| Crystal | System | Functional | Remark | Result |
|---|---|---|---|---|
| the reaction CH2C(CH2)CH2O* → tmm* + O* on Ru(10-11) | tmm: trimethylenemethane | RPBE//rev-vdW-DF2 | - | activation barrier from the adsorbed reactant 0.57 eV |
| the reaction CH3CO* → CH3* + CO* on Rh(111) | - | optB88-vdW//rev-vdW-DF2 | the same calculation in rev-vdW-DF2 missed its lab check | activation barrier from the adsorbed reactant 1.17 eV |
| CHNH* → CNH* + H* on Mo(111) | - | optB88-vdW//rev-vdW-DF2 | the same calculation in rev-vdW-DF2 missed its lab check | activation barrier from the adsorbed reactant 0.37 eV |
| c-[CCHCHCHCH]* → CHCHCHCHC* on Ir(211) | - | RPBE//rev-vdW-DF2 | - | activation barrier from the adsorbed reactant 1.06 eV |
| reaction Cu(dmap)2* → Cu(CH3N(CH3)CH2CH(CH2)O)(dmap)* + H* on Al-terminated θ-CuAl2(001) precovered with 21.9 Cu per nm² | 1.83 nm² cell, dmap: 1-dimethylamino-2-propoxide | RPBE//rev-vdW-DF2 | the surface itself rearranges; a bond is so stretched that an adsorbate may be little more than its pieces; the layer has a lower arrangement that the search missed; the barrier may be far too high, as the path may not begin at the reactant's lowest pose; the layer rearranges into a lower form than its reference; the layer is metastable | activation barrier from the adsorbed reactant 1.90 eV |
| surface reaction SiHF_ad → SiH_ad + F_ad on Si-precovered, Si-terminated C54-TiSi2(111) (17.6 Si_ad nm⁻²) | lateral cell area: 1.36 nm² | optB88-vdW//rev-vdW-DF2 | the same calculation in rev-vdW-DF2 missed its lab check on clean surfaces' barriers; the surface itself rearranges; the layer rearranges into a lower form than its reference; the layer has a lower arrangement that the search missed; the search may have missed a lower arrangement of the layer | activation barrier from the adsorbed reactant 1.05 eV |
| reaction AlH(acac)* → Al(acac)* + H* on Ni(111) | acac: acetylacetonate | RPBE//rev-vdW-DF2 | the top lies below the separated reactants or products | activation barrier from the adsorbed reactant -0.02 eV |
| dissociation of adsorbed SiHBr3 into SiBr3* and H* on Si-terminated t-MoSi2(112) (tetragonal) | - | optB88-vdW//rev-vdW-DF2 | the same calculation in rev-vdW-DF2 missed its lab check | activation barrier from the adsorbed reactant 0.45 eV; energy of the transition state relative to the gas-phase reactant -0.17 eV |